DFT results

ScIn2Al3Mg3O12 (space group Cm) by DFT (LDA) => electron effective mass 0.35 m_e
YCl3 (space group C2/m) by PBE+D3(BJ) (remark: doubtful) => electron effective mass 1.20 m_e
Sn4MgGeO6 (space group Pmm2) by r²SCAN+rVV10 (remark: doubtful: the gap is so narrow that the bands may be inverted) => electron effective mass 0.40 m_e
Sn3SSe5 (space group Cm), free-standing 2D crystal, 1 layer by DFT (LDA) (remark: doubtful) => electron effective mass 0.30 m_e
Hg3PbCd2S3Se3 (space group P31m) by DFT-PBEsol => electron effective mass 0.06 m_e
Hg2Cd6SeSTe6 (space group R3m) by GLLB-SC => electron effective mass 0.07 m_e
ZrSiC2 (space group R3m) by DFT-PBE => electron effective mass 0.48 m_e
AlGa3In2As5P (space group Cm) by DFT-PBEsol => electron effective mass 0.04 m_e